DFT results

compound; space group; method; transverse elastic wave velocity in the polycrystal [km s⁻¹]; elastic Debye temperature θ_D [K]
Cs2KLa3TeSe5; Cm; PET-MAD-S 1.6 (machine-learned potential); 2.041; 203.9